## gallium antimonide (GaSb), Bi-for-Sb substitution (Bi_Sb)
r²SCAN+rVV10 with HSE06 band edges results
only stable charge state: 0.00 e

## In3AlAs4 (space group #215), Gd-for-In substitution (Gd_In), alloy with an ordered atomic arrangement
HSE06 results
only stable charge state: 0.00 e